First-principles data

| compound | symmetry | case | functional | result |
|---|---|---|---|---|
| Sr3V2O8 | C2 | +1.6% biaxial strain in the (001) plane | HSE06+BSE | lowest direct exciton binding energy 1.965 eV; optical gap (lowest bright exciton) 3.821 eV; n(589 nm) with excitonic effects 1.990 |
| zinc selenide | P4_2/mnm | biaxially strained by +0.75% in the (100) plane | MACE-MPA-0 (machine-learned potential) | E_strain 0.444 meV per atom; direction-averaged in-plane stress σip (positive for tension) 0.421 GPa |